We ran PBE0-D3(BJ)//ωB97X-D3(BJ) on the Br-loss channel forming GeClBr2⁻ in DEA to gaseous GeClBr3 (remark: not checked against measurements) and found that its thermochemical onset at 0 K is -0.68 eV.

We ran HSE06 on r2SCAN geometries on the threading mixed (a+c) dislocation in GaN in P63mc (Burgers vector 1/3⟨11-23⟩, line along [0001], glide plane (1-100), lowest core structure found, dipole array with cores 17 Å apart) (remark: not checked against measurements; a split core, whose energy depends on the cell; the lowest core is split in two, so its energy depends on the cell) and found that its E_core + Eel per unit length of dislocation is 3.813 eV/Å.